Ir [Fm-3m], free-standing 0.68 nm thick (110) film, 5 atomic layers, with 9.5 Cl atoms/nm² adsorbed in an ordered layer on the top face, 300 K, current along [1-10]
functional: DFT (r2SCAN)
remark: not checked against measurements; magnetic here, unlike the bulk, perhaps spuriously; functionals differ widely on its moments; the adsorbed atoms are so close that they probably repel and overlap
ballistic conductance per unit width for a Fermi level shift of -0.2 eV: 13.3 G₀/nm
ballistic conductance per unit width for a Fermi level shift of -0.1 eV: 12.4 G₀/nm
ballistic conductance per unit width for a Fermi level shift of +0.1 eV: 13.3 G₀/nm
ballistic conductance per unit width for a Fermi level shift of +0.2 eV: 15.0 G₀/nm